Ba6MnBi5 [No. 59] / PBE / ΔEf -0.71 eV/atom
ω-tungsten diboride / r2SCAN (remark: doubtful: it includes the strain energy of another functional's geometry) / ΔEf -0.33 eV/atom
Mn2HfTiO6 [No. 146] / PBE / ΔEf -2.45 eV/atom
TaW2 [No. 139] / PBE / ΔEf -0.11 eV/atom